Calculated properties

compound, symmetry, case, method, remark, result
La2Ru3Fe3Si4, P2/m, -1.5% uniaxial strain along [010], PBE, doubtful, energy relative to the unstrained cell 1.346 meV/atom
C3 Ge1 Si4, No. 8, "[100], [010] shear strain component = +1.2%", PET-OMat-S (machine-learned potential), -, energy relative to the unstrained cell 0.617 meV/atom; shear stress 1.233 GPa
Sr3ZrTi2O9, P4/mmm, -1.5% biaxial strain in the (001) plane, PBE, -, "energy relative to the unstrained cell 7.059 meV/atom; mean in-plane stress, positive in tension -5.671 GPa"
Mo1 W1, No. 65, ε_biax = -1% in the (001) plane, PBEsol, -, "energy relative to the unstrained cell 4.706 meV/atom; mean in-plane stress, positive in tension -5.013 GPa"
Fe2 Y1, No. 194, ε_biax = +0.75% in the (0001) plane, SevenNet-l3i5 (machine-learned potential), -, "energy relative to the unstrained cell 0.756 meV/atom; mean in-plane stress, positive in tension 0.988 GPa"
Ba1 F6 Te1, No. 43, "ε_[010] = -2%, uniaxial", PET-OMat-S (machine-learned potential), -, "energy relative to the unstrained cell 1.114 meV/atom; uniaxial stress, positive in tension -1.077 GPa"
Ge1 S2 Si1 Zr2, No. 115, ε_biax = -0.8% in the (001) plane, PBEsol, -, "energy relative to the unstrained cell 2.112 meV/atom; mean in-plane stress, positive in tension -2.479 GPa"
sodium bismuth sulfide, No. 166, "ε_biax = +1.6% in the (0001) plane, all other strains zero", LDA, -, "energy relative to the unstrained cell 4.542 meV/atom; mean in-plane stress, positive in tension 1.909 GPa"
As1 I1 Zn2, No. 160, ε_biax = +1% in the (0001) plane, PET-OMat-S (machine-learned potential), doubtful: it relaxed to a cell whose proportions differ from the given one's by over 8%, "energy relative to the unstrained cell 1.827 meV/atom; mean in-plane stress, positive in tension 0.923 GPa"
Al1 As3 Ga2 In3 P3, No. 157, ε_biax = -0.5% in the (0001) plane, PBE, -, "energy relative to the unstrained cell 0.514 meV/atom; mean in-plane stress, positive in tension -0.656 GPa"
ZrSi2O6, C2, "+2% uniaxial strain along [100], other dimensions held", PBE, -, "energy relative to the unstrained cell 1.569 meV/atom; uniaxial stress, positive in tension 1.941 GPa"
silica, No. 182, ε_biax = +1.5% in the (112̄0) plane, non-SCC DFTB (tight binding), -, "energy relative to the unstrained cell 3.919 meV/atom; mean in-plane stress, positive in tension 2.812 GPa"
Sn3SiC4, P-43m, +1% biaxial strain in the (001) plane, PET-OMat-S (machine-learned potential), -, "energy relative to the unstrained cell 2.296 meV/atom; mean in-plane stress, positive in tension 2.467 GPa"
zinc-blende boron nitride, -, "ε_[111] = +1.5%, uniaxial", PBE+D4, -, "energy relative to the unstrained cell 3.809 meV/atom; uniaxial stress, positive in tension 14.12 GPa"
Hg3 In1 Na8 Pb4, No. 187, ε_biax = +3% in the (0001) plane, r²SCAN, doubtful: it includes the strain energy of another functional's geometry, energy relative to the unstrained cell 22.96 meV/atom
tin monoselenide, -, "ultrathin sheet, biaxial in-plane strain ε = +1%", SevenNet-0 (machine-learned potential), -, "energy relative to the unstrained cell 1.230 meV/atom; mean in-plane stress, positive in tension 0.403 N/m"